Compound; Method; Remark; Result
crystalline HfSc deposited on a-Al2O3, with 7 interfacial O atoms per nm²; r²SCAN with HSE06 band edges; "a learned potential made the glass; doubtful"; hole barrier 5.049 eV
crystalline Ag3Ti deposited on a-Al2O3; r²SCAN with HSE06 band edges; "a learned potential made the glass; doubtful"; hole barrier 4.284 eV
crystalline NbPt deposited on a-Al2O3, with 7 interfacial O atoms per nm²; r²SCAN with HSE06 band edges; "a learned potential made the glass; doubtful"; hole barrier 3.552 eV
crystalline MoZrC2 deposited on a-HfO2, with 4.5 interfacial O atoms per nm²; r²SCAN with HSE06 band edges; "a learned potential made the glass; doubtful"; hole barrier 3.988 eV
PbPt deposited on a-HfO2; r²SCAN with HSE06 band edges; "a learned potential made the glass; doubtful"; hole barrier 3.643 eV
crystalline HfTiC2 deposited on a-HfO2, with 4.5 interfacial O atoms per nm²; r²SCAN with HSE06 band edges; "a learned potential made the glass; doubtful"; hole barrier 4.287 eV
crystalline V3YN4 deposited on a-ZrO2, with 2 interfacial O atoms per nm²; r²SCAN with HSE06 band edges; "a learned potential made the glass; doubtful"; hole barrier 3.855 eV
crystalline W3Ir deposited on a-ZrO2; r²SCAN with HSE06 band edges; "a learned potential made the glass; doubtful"; hole barrier 3.838 eV
amorphous Ge0.7Ti0.3O2 on 4H-SiC; r²SCAN with hybrid band edges; a learned potential made the glass; hole barrier 3.026 eV
Mn3Ir on amorphous HfO2; r²SCAN with HSE06 band edges; "a learned potential made the glass; doubtful"; hole barrier 3.644 eV
crystalline Zr3Nb deposited on a-HfSiO4; r²SCAN with HSE06 band edges; "a learned potential made the glass; doubtful"; hole barrier 4.887 eV
Ti3Hf on amorphous ZrO2; r²SCAN with HSE06 band edges; "a learned potential made the glass; doubtful"; hole barrier 4.177 eV
GaN covered by a-Sc0.6Sn0.4O1.7; r²SCAN with hybrid band edges; a learned potential made the glass; hole barrier 1.148 eV
VS2/Bi2Se3 monolayer contact; r²SCAN+rVV10 with HSE06 band edges; this method failed a lab check: a barrier's change between two contacts, against spectra; hole barrier 0.827 eV
crystalline V3TaN4 deposited on a-ZrO2, with 2 interfacial O atoms per nm²; r²SCAN with HSE06 band edges; "a learned potential made the glass; doubtful"; hole barrier 3.811 eV
crystalline Nb3Pd deposited on a-HfO2; r²SCAN with HSE06 band edges; "a learned potential made the glass; doubtful"; hole barrier 3.929 eV
crystalline Ti3Ir deposited on a-HfSiO4; r²SCAN with HSE06 band edges; "a learned potential made the glass; doubtful"; hole barrier 4.701 eV
InP (100) covered by a-SiO2; r²SCAN with dielectric-dependent hybrid r²SCAN band edges; "a learned potential made the glass; not checked against measurements"; "hole barrier 4.29 eV; photoemission threshold 5.37 eV"
largely disordered Zr3Rh deposited on a-Al2O3, with 2 interfacial O atoms per nm²; r²SCAN with HSE06 band edges; "a learned potential made the glass; doubtful"; hole barrier 4.967 eV
crystalline W deposited on a-HfO2, with 7 interfacial O atoms per nm²; r²SCAN with HSE06 band edges; "a learned potential made the glass; doubtful"; hole barrier 3.869 eV
monolayer BiOCl on NbS2; r²SCAN+rVV10 with HSE06 band edges; this method failed a lab check: a barrier's change between two contacts, against spectra; hole barrier 1.97 eV
Co3V deposited on a-Al2O3; r²SCAN with HSE06 band edges; "a learned potential made the glass; doubtful"; hole barrier 4.096 eV
crystalline MoNbC2 deposited on a-HfSiO4, with 2 interfacial O atoms per nm²; r²SCAN with HSE06 band edges; "a learned potential made the glass; doubtful"; hole barrier 2.97 eV
crystalline Ta3Re on amorphous ZrO2 with 2 O/nm² between them; r²SCAN with HSE06 band edges; "a learned potential made the glass; doubtful"; hole barrier 4.129 eV
Pd3Sr on amorphous SiO2; r²SCAN with HSE06 band edges; "a learned potential made the glass; doubtful"; hole barrier 5.803 eV
MoNb on amorphous SiO2; r²SCAN with HSE06 band edges; "a learned potential made the glass; doubtful"; hole barrier 5.305 eV
Al3Pt deposited on a-HfO2; r²SCAN with HSE06 band edges; "a learned potential made the glass; doubtful"; hole barrier 4.401 eV
GaN covered by a-Sm0.6Ti0.4O1.7; r²SCAN with hybrid band edges; "a learned potential made the glass; 4f levels left out"; hole barrier 0.959 eV
crystalline Ni3Ta deposited on a-HfO2, with 7 interfacial O atoms per nm²; r²SCAN with HSE06 band edges; "a learned potential made the glass; doubtful"; hole barrier 3.343 eV
largely disordered PtZr deposited on a-ZrO2, with 2 interfacial O atoms per nm²; r²SCAN with HSE06 band edges; "a learned potential made the glass; doubtful"; hole barrier 4.204 eV
hexagonal Cr2AlC (0001)/orthorhombic BiF3 (100) Schottky contact; r²SCAN+rVV10 with HSE06 band edges; this method failed a lab check: a barrier's change between two metals on one substrate; hole barrier 4.11 eV
crystalline Hf3VN4 deposited on a-Al2O3, with 2 interfacial O atoms per nm²; r²SCAN with HSE06 band edges; "a learned potential made the glass; doubtful"; hole barrier 4.526 eV